Simulation summary

With r²SCAN, we obtain for Tl5Ag4Te4 [I4/m] a formation energy per atom of -0.23 eV per atom. With r²SCAN, we obtain for Pb2MgO3 [Pnma] a bulk elastic modulus of 27 GPa. Calculations on the (01-12) facet of Li3Sc5S8 [R-3m] with r²SCAN yield an E_surf of 0.56 J m-2. Calculations on titanium tin carbide MAX phase with r²SCAN yield a bulk elastic modulus of 146 GPa. Experimentally, it has a bulk modulus of 152 GPa (MAX phase). Calculations on Ca7Ag16MgTe16 [P-3m1] with HSEsol yield a magnetic moment of 0.00 μB per atom. With r²SCAN+rVV10, we obtain for the (11-22) facet of LuBeGe [P-6m2] an E_surf of 1.83 J m-2. Calculations on Ta6Fe7 [R-3m] (double counting: fixed, kelvin: 600) with r²SCAN+DMFT at 600 K with a fixed double counting yield a magnetic-ion contribution to the states at the poorer edge of the DMFT gap (0 if there is no gap or a wide band sets it) of 0.00 %. Calculations on Ba8Bi5S [I-4] with r²SCAN yield a density of 6.16 g/cm^3, a ΔE vs. competing phases of 36 meV per atom, a cohesive energy Ec of 3.51 eV per atom and a density of states at the Fermi energy of 0.63 per eV per atom. Calculations on the (100) facet of A15 Mo3Ge with r²SCAN yield an E_surf of 2.48 J m-2. Calculations on CaZrBi [P4/nmm] with r²SCAN+rVV10 yield a rigidity modulus of 36 GPa and a tensile modulus of 89 GPa. Calculations on Ti8C5 [R-3m] (face: (0 0 1)) with r²SCAN yield a γ_(001) for the most stable termination of 2.00 J m-2 and a work function of the most stable (001) termination of 4.70 eV. Calculations on Ru5Si3 [Pbam] with GGA-PBEsol yield a mean atomic volume of 12.8 Å3/atom. With r²SCAN, we obtain for boron subphosphide [R-3m] a mean atomic volume of 8.7 Å3/atom. Calculations on Lu6ScIn5O18 [Cm] with r²SCANh yield a mean atomic volume of 13.4 Å3/atom. Calculations on the (001) facet of GdBr2Cl [C2/m] with r²SCAN+rVV10 yield an adsorption energy of CO calculated with this run's functional of -0.08 eV and an internal bond length r of CO(ads) of 1.127 angstrom. With r²SCAN, we obtain for Sc2ZrN3 [Immm] a bulk elastic modulus of 231 GPa. With r²SCAN, we obtain for the (01-15) facet of CaHf3N4 [R-3m] a work function of 2.34 eV. With r²SCAN+rVV10, we obtain for the (201) facet of Ca3Al2As4 [C2/c] (remark: may be polar) an E_surf of 0.89 J m-2. Calculations on potassium calcium chloride [Cmcm] with r²SCAN yield a mean atomic volume of 27.6 Å3/atom. Calculations on C_i in RbFe2P2 [I4/mmm] with r²SCAN yield an Eb of one added C atom of -2.17 eV, a relaxation volume of one C interstitial of 9.6 Å^3 and a change in total magnetization of the cell upon insertion of one C atom of 0.00 Bohr magnetons. Calculations on the (110) facet of DyNb2Ga4 [I4/mmm] with r²SCAN yield an E_surf of 1.70 J m-2. Calculations on YVB4 [Pbam] with r²SCAN+rVV10 yield a mean atomic volume of 9.9 Å3/atom. Calculations on Ag16Mg7CdGe8O32 [I-4] with r²SCAN yield a magnetic moment of 0.00 μB per atom. With r²SCAN+rVV10, we obtain for SnTaS2 [P63/mmc] a rigidity modulus of 33 GPa and a tensile modulus of 87 GPa.